Computed values

PET-OMAD-S+D3(BJ) (machine-learned potential) gives ordered CdSe₀.₇₅S₀.₂₅ [P4̄3m] a κ_l,avg (300 K) of 5.477 W m⁻¹ K⁻¹ and an isotopically pure lattice thermal conductivity κ_pure at room temperature, averaged over x, y and z of 5.596 W m⁻¹ K⁻¹. HSE06 hybrid DFT gives InPd₂ [R3m] (remark: doubtful) an average v_F of 8.345 10⁵ m/s. r2SCAN meta-GGA predicts that ordered NiGa₀.₅Al₀.₅ [Fm3̄m] has a volume of 12 Å³/atom. PET-OMat-S (machine-learned potential) gives Ru5Pb3 [Cmmm] a B_0 of 152 GPa.